Simulation summary

MACE-MPA-0 (machine-learned potential) gives Ta3NbMn2In2 [I4/mmm] a compression modulus of 124 GPa.

HSE06+D3(BJ) gives Ga4Se3S [Cm] a compression modulus of 38 GPa.

SevenNet-0+D3(BJ) (machine-learned potential) gives Bi2OSF2 [Pmc2_1] a compression modulus of 40 GPa.

GGA-PBEsol gives MgRhPdZn [F-43m] a compression modulus of 149 GPa.